Calculated properties

Compound  Symmetry  Case  Method  Remark  Work function [eV]
Mg2HfZn3  -  (101) surface slab, about 12 Å thick ({310} on the underlying cubic axes), with Li for the outermost Mg  PBEsol  -  3.70
Ti4CoGe3  I4/mcm  (101) surface, 11.0 Å film  HISS  -  3.97
Ta6W5Mo(010) surface  #71  6.8 Å film  HSE06  -  4.96
Ba7Sr4Ca  -  (10-10) surface slab, about 12 Å thick (on the ordered crystal's own axes), with Rb for the outermost Ba  PBEsol  -  2.26
Ca3InGa(001) surface  #63  10.5 Å film  HSEsol  -  3.16
WNi3(0001) surface  #194  4.2 Å film  TM  -  5.13
Sc3PdGa2  -  (101) surface slab, about 9 Å thick ({310} on the underlying cubic axes), with In for the outermost Ga  vdW-DF-cx  -  2.96
HfTi3C2N2(110) surface  #99  8.7 Å film  r2SCAN+SOC  -  3.29
Zr4NiAg(101) surface  #124  4.1 Å film  BEEF-vdW  -  3.73
ZrReS4  -  neutral Re_Zr defect in a sheet, 36-atom cell  rev-vdW-DF2  -  5.70
Mo4BSi(101) surface  #124  7.4 Å film  PBEsol  -  4.36
HfPtSe3Te  #12  free-standing 2D crystal, 1 layer  rev-vdW-DF2  doubtful  4.98